zinc-blende HgTe, temperature: 300 by Boltzmann equation in the hybrid HSE06 => phonon ⟨Γ/ω⟩ at room temperature (HSE06, BTE) 4.87 %, coherence fraction κC/κL at room temperature (HSE06, BTE) 2.92 %